Calculated properties

## Al7YN8 [Cm], V_Al, Wyckoff site 4b, x = 0.35, y = 0.25, z = 0.18
HSE results
(+/0) donor level above the valence band: 1.33 eV
(+/0) donor level below the conduction band: 3.20 eV
(0/-) acceptor level above the valence band: 1.47 eV
(0/-) acceptor level below the conduction band: 3.06 eV
(-/3-) transition level above the valence band: 2.32 eV
(-/3-) transition level below the conduction band: 2.21 eV

## Ba2Y2O5 [C2/m], N on O's site, site 4i at 0.34 0 0.62
r2SCAN with HSE06 band edges results
(2+/0) transition level above the valence band: 1.16 eV
(2+/0) transition level below the conduction band: 3.19 eV
(0/-) acceptor level above the valence band: 1.83 eV
(0/-) acceptor level below the conduction band: 2.52 eV

## 2H-molybdenum disulfide, Cl_S-V_Mo associate
r²SCAN results
remark: Cl_S–v_Mo(-3) may not be converged
(2-/3-) triple acceptor level above the valence band: 1.08 eV

## Ga2AgAsSe2 [I-4m2], Si_Ga
HSE results
(+/0) donor level above the valence band: 0.90 eV
(+/0) donor level below the conduction band: 0.01 eV

## NbLiAs2O7 [P1], V_O, on the 1a site, fractional coordinates 0.96, 0.01, 0.64
HSE results
remark: From another starting structure this defect rearranged the whole cell, so a lower form exists, its energies are upper limits, and its levels may be wrong
(2+/0) transition level above the valence band: 1.97 eV
(2+/0) transition level below the conduction band: 2.32 eV
(0/2-) transition level above the valence band: 2.95 eV
(0/2-) transition level below the conduction band: 1.34 eV

## sodium bismuthide (Na3Bi) [P-3c1], V_Na, 12g site at (0.02, 0.35, 0.42)
r2SCAN+rVV10 with HSE06 band edges results
(0/-) acceptor level above the valence band: 0.07 eV
(0/-) acceptor level below the conduction band: 0.16 eV

## CaTe3O8 [C2/c], Cl on O's site, site 8f at 0.1 0.24 0.12
DD-RSH-CAM results
(+/-) transition level above the valence band: 3.15 eV
(+/-) transition level below the conduction band: 1.52 eV

## InAlAs2 [R3m], Mg on Al's site
r2SCAN+rVV10 with HSE06 band edges results
(0/-) acceptor level above the valence band: 0.04 eV
(0/-) acceptor level below the conduction band: 1.34 eV

## ordered MgTe0.5Se0.5 [I-42d], F_Se
r2SCAN+rVV10 with HSE06 band edges results
(+/0) donor level above the valence band: 2.30 eV
(+/0) donor level below the conduction band: 0.97 eV
(0/-) acceptor level above the valence band: 2.63 eV
(0/-) acceptor level below the conduction band: 0.64 eV

## SnTiO3 [P2_1/m], Cl_O, site multiplicity 2, Wyckoff letter e, coordinates 0.81 0.25 0.33
HSE results
(+/0) donor level above the valence band: 1.93 eV
(+/0) donor level below the conduction band: 1.16 eV

## monoclinic hafnium oxide, La_Hf
HSE results
remark: the host may rearrange around La_Hf(+1)
(+/0) donor level above the valence band: 0.35 eV
(+/0) donor level below the conduction band: 5.34 eV

## B-type dysprosium oxide, V_O, Wyckoff position 4i (0.03, 0, 0.66)
DD-RSH-CAM results
remark: 4f levels left out
(2+/+) double donor level above the valence band: 4.63 eV
(2+/+) double donor level below the conduction band: 2.20 eV
(+/0) donor level above the valence band: 5.06 eV
(+/0) donor level below the conduction band: 1.77 eV
(0/-) acceptor level above the valence band: 6.01 eV
(0/-) acceptor level below the conduction band: 0.82 eV